## C₁₇H₁₇ClN₂O₂ (space group Pc)
r2SCAN+rVV10 results
average Bader volume per C atom: 9.8 Å3
average Bader volume per H atom: 6.0 Å3
average Bader volume per O atom: 15.3 Å3
average Bader volume per N atom: 14.8 Å3
average Bader volume per Cl atom: 30.9 Å3

## Na₄Si₂Se₅ (space group P1̄)
r2SCAN results
average Bader volume per Na atom: 10.0 Å3
average Bader volume per Si atom: 11.1 Å3
average Bader volume per Se atom: 41.2 Å3

## NbPd₉Sn₂ (space group P4/mmm)
r2SCAN results
average Bader volume per Nb atom: 12.7 Å3
average Bader volume per Pd atom: 16.1 Å3
average Bader volume per Sn atom: 15.8 Å3

## Mn(NH3)2Br2 (space group C2/m)
r2SCAN+U+rVV10 results
average Bader volume per Mn atom: 11.9 Å3
average Bader volume per N atom: 15.9 Å3
average Bader volume per H atom: 3.8 Å3
average Bader volume per Br atom: 36.5 Å3

## PtAgAu₆ (space group P4/mmm)
r2SCAN results
average Bader volume per Pt atom: 17.5 Å3
average Bader volume per Ag atom: 15.0 Å3
average Bader volume per Au atom: 17.5 Å3

## Mg₆Pd₅Zn (space group Immm)
r2SCAN results
average Bader volume per Mg atom: 5.6 Å3
average Bader volume per Pd atom: 27.0 Å3
average Bader volume per Zn atom: 22.4 Å3

## PbEu(OH)₂Br₂ (space group Cm)
r2SCAN results
average Bader volume per Pb atom: 23.9 Å3
average Bader volume per Eu atom: 19.7 Å3
average Bader volume per O atom: 15.7 Å3
average Bader volume per H atom: 3.0 Å3
average Bader volume per Br atom: 36.3 Å3

## LaCo₂Zn₃ (space group Pmma)
r2SCAN results
average Bader volume per La atom: 21.7 Å3
average Bader volume per Co atom: 15.0 Å3
average Bader volume per Zn atom: 15.9 Å3

## Li₃Mg₂US₆ (space group C2/m)
r2SCAN results
average Bader volume per Li atom: 3.8 Å3
average Bader volume per Mg atom: 5.7 Å3
average Bader volume per U atom: 17.7 Å3
average Bader volume per S atom: 30.2 Å3

## Li8NpO6 (space group R-3)
r2SCAN+U results
average Bader volume per Li atom: 3.0 Å3
average Bader volume per Np atom: 16.3 Å3
average Bader volume per O atom: 17.4 Å3

## K₄CaNp₃O₁₂ (space group Im3̄m)
r2SCAN+U results
average Bader volume per K atom: 18.4 Å3
average Bader volume per Ca atom: 11.9 Å3
average Bader volume per Np atom: 13.9 Å3
average Bader volume per O atom: 15.3 Å3

## Cs₁₃Nb₂In₆As₁₀ (space group P1̄)
r2SCAN+rVV10 results
average Bader volume per Cs atom: 39.6 Å3
average Bader volume per Nb atom: 16.7 Å3
average Bader volume per In atom: 33.2 Å3
average Bader volume per As atom: 40.4 Å3